Calculated properties

Within PET-OMat-S (machine-learned potential), Sc$_2$SeTe in P4/mmm is found to have an alloy formation enthalpy from the Fm$\bar{3}$m parent compounds ScSe and ScTe of 56.67 meV per atom.